| formula | space group | system | theory | remark | result | experimental value |
|---|---|---|---|---|---|---|
| PtS | P42/mmc | at 9 GPa | HSE06 | - | calculated smallest direct gap 1.897 eV | PtS (P42/mmc) at ambient pressure: optical gap 0.8 eV (298 K) |
| tetragonal MoNiPt₂ | P4/mmm | - | HSE12s | doubtful: differences from other cells or methods may come from unequal k-meshes, smearings or other settings; without LO-TO splitting | top optical phonon 254 cm-1 | - |